Formula; Space group; System; Theory; Result
wurtzite AlN; P63mc; Pt on Al's site, charge 0, spin 3/2, about C3v symmetry, nucleus: Al with 4 N at 1.89 to 1.91 Å, 5.02 Å from the atom with the most spin; r2SCAN on HSE06 geometries; "quadrupole coupling eQVzz/h of ²⁷Al 2.30 MHz; net spin on the atom (in its Voronoi cell) 0.004 electrons"
alpha-Al2O3; R-3c; Au on Al's site, charge 0, spin 1, about C3 symmetry, nucleus: Al with 6 O at 1.82 to 1.99 Å, 3.25 Å from the atom with the most spin, mean of 3 alike; HSE06; "quadrupole coupling eQVzz/h of ²⁷Al -3.36 MHz; field-gradient asymmetry η 0.87; net spin on the atom (in its Voronoi cell) 0.000 electrons; net s spin on the atom (in its PAW sphere) -0.001 electrons; net d spin on the atom (in its PAW sphere) 0.001 electrons"